formula & space group & theory & volume [Å³/atom] \\
\hline
Th$_6$GaBaN$_4$ & P4/mmm & r2SCAN & 22.9 \\